First-principles data

## Ba<sub>2</sub>TlNbO<sub>6</sub> (R-3, no. 148)
HSE06 hybrid DFT results
E<sub>f</sub>: -2.47 eV per atom